First-principles data

At the DFT-PBE level, Mg<sub>6</sub>SiSnGe (Imm2, orthorhombic) shows a mean bond length at the Sn site for 8-fold coordination of 2.897 Å.